| crystal | space group | system | method | remark | result |
|---|---|---|---|---|---|
| MgNiO2 | R-3m | neutral Mg vacancy, 28-atom cell | PBE | - | average outward relaxation of the first-neighbor shell around the defect 0.186 angstrom; largest atomic shift in the host crystal 0.195 angstrom |
| CoAl2O4 | Fd-3m | neutral Co vacancy, 28-atom cell | PBEsol | - | average outward relaxation of the first-neighbor shell around the defect 0.061 angstrom; largest atomic shift in the host crystal 0.081 angstrom |
| YSc₃AlInAs₆ | #25 | neutral As monovacancy (site 3 of 6), 24 atoms/cell | PBEsol | - | average outward relaxation of the first-neighbor shell around the defect -0.217 angstrom; largest atomic shift in the host crystal 0.922 angstrom |
| Ta₃NbC₄ | #47 | neutral Nb-on-Ta antisite defect (site 1 of 2), 32 atoms/cell | PBEsol | - | average outward relaxation of the first-neighbor shell around the defect 0.010 angstrom; largest atomic shift in the host crystal 0.011 angstrom |
| SnGeO₄ | #13 | neutral O monovacancy (next to 2 Ge and 1 Sn), 24 atoms/cell | r2SCAN | - | average outward relaxation of the first-neighbor shell around the defect -0.071 angstrom; largest atomic shift in the host crystal 0.520 angstrom |
| magnesium germanium nitride | #166 | neutral N monovacancy, 28 atoms/cell | PBE | - | average outward relaxation of the first-neighbor shell around the defect 0.028 angstrom; largest atomic shift in the host crystal 0.056 angstrom |
| Ga₃AsSb₂ | #156 | neutral Ga monovacancy (next to 4 Sb), 24 atoms/cell | PBE | - | average outward relaxation of the first-neighbor shell around the defect -0.334 angstrom; largest atomic shift in the host crystal 0.354 angstrom |
| InGaAl₆N₈ | #6 | neutral N monovacancy (site 4 of 8), 32 atoms/cell | PBEsol | - | average outward relaxation of the first-neighbor shell around the defect -0.013 angstrom; largest atomic shift in the host crystal 0.399 angstrom |
| HfZrN₂ | #164 | neutral Hf monovacancy (site 2 of 2), 36 atoms/cell | PBEsol | - | average outward relaxation of the first-neighbor shell around the defect 0.080 angstrom; largest atomic shift in the host crystal 0.082 angstrom |
| Cu₈O₃S | #111 | neutral S-on-Cu antisite defect (next to 2 O), 24 atoms/cell | PBEsol | - | average outward relaxation of the first-neighbor shell around the defect 0.144 angstrom; largest atomic shift in the host crystal 0.800 angstrom |
| In₃GaAl₂N₆ | #156 | neutral Ga-on-Al antisite defect (site 1 of 2), 36 atoms/cell | PBEsol | - | average outward relaxation of the first-neighbor shell around the defect 0.050 angstrom; largest atomic shift in the host crystal 0.050 angstrom |
| TiAl3O6 | R3 | neutral Al vacancy (site 1 of 3), 40-atom cell | PBEsol | - | average outward relaxation of the first-neighbor shell around the defect 0.168 angstrom; largest atomic shift in the host crystal 0.324 angstrom |
| Rb₂KTaO₈ | #121 | neutral Rb monovacancy, 24 atoms/cell | PBEsol | - | average outward relaxation of the first-neighbor shell around the defect 0.034 angstrom; largest atomic shift in the host crystal 0.100 angstrom |
| BaNiSe₂ | #166 | neutral Ni monovacancy, 32 atoms/cell | PBEsol | - | average outward relaxation of the first-neighbor shell around the defect 0.161 angstrom; largest atomic shift in the host crystal 0.196 angstrom |
| γ-aluminium hydride | - | neutral Al monovacancy (site 1 of 2), 48 atoms/cell | PBE | doubtful: the result may have an error that comes from the set-up or the analysis | average outward relaxation of the first-neighbor shell around the defect -0.619 angstrom |
| ScAlN₂ | #31 | neutral N monovacancy (next to 3 Al and 1 Sc), 32 atoms/cell | PBE | - | average outward relaxation of the first-neighbor shell around the defect 0.003 angstrom; largest atomic shift in the host crystal 0.129 angstrom |
| Na₃Li₃CdBr₈ | #12 | neutral Li monovacancy (site 2 of 2), 30 atoms/cell | PBEsol | - | average outward relaxation of the first-neighbor shell around the defect 0.187 angstrom; largest atomic shift in the host crystal 0.243 angstrom |
| ilmenite-type lithium metatantalate | - | neutral Li monovacancy, 40 atoms/cell | PBEsol | - | average outward relaxation of the first-neighbor shell around the defect 0.087 angstrom; largest atomic shift in the host crystal 0.152 angstrom |
| TaAsO₅ | #129 | neutral O monovacancy (next to 2 Ta), 28 atoms/cell | PBE | - | average outward relaxation of the first-neighbor shell around the defect 0.107 angstrom; largest atomic shift in the host crystal 0.200 angstrom |
| indium(II) sulfide | #12 | neutral In monovacancy, +1% biaxial strain in the (001) plane, 36-atom supercell | PBE+D3(BJ) | - | average outward relaxation of the first-neighbor shell around the defect 0.114 angstrom; largest atomic shift in the host crystal 0.596 angstrom |
| InAl₃N₄ | #156 | neutral Al monovacancy (site 1 of 3), 32 atoms/cell | PBEsol | - | average outward relaxation of the first-neighbor shell around the defect 0.224 angstrom; largest atomic shift in the host crystal 0.229 angstrom |
| chalcopyrite zinc tin antimonide | - | neutral Sn-on-Zn antisite defect, 32 atoms/cell | PBEsol | - | average outward relaxation of the first-neighbor shell around the defect 0.215 angstrom; largest atomic shift in the host crystal 0.216 angstrom |
| Ga2NAs | P3m1 | neutral Ga-on-As antisite, 36-atom cell | PBEsol | - | average outward relaxation of the first-neighbor shell around the defect -0.015 angstrom; largest atomic shift in the host crystal 0.153 angstrom |
| HgAlInS₂Se₂ | #5 | neutral Hg monovacancy, 35 atoms/cell | PBE | - | average outward relaxation of the first-neighbor shell around the defect -0.232 angstrom; largest atomic shift in the host crystal 0.331 angstrom |